{"compound": "bare Ni(111) substrate", "system": "ordered monolayer of the phosphonic acid C12H27O3P (R-PO(OH)2 → RPO3* + H2, R = dodecyl), 4.81 molecules/nm², 1 per cell", "method": "rev-vdW-DF2", "remark": "not checked against measurements", "ΔE_rxn per molecule (vs uncoated surface + gas, negative if favourable) [eV]": -1.63, "monolayer formation energy per unit area from the uncoated surface and the gas (negative if favourable) [eV/nm²]": -7.8, "substrate workfunction (WF) before SAM deposition [eV]": 5.38}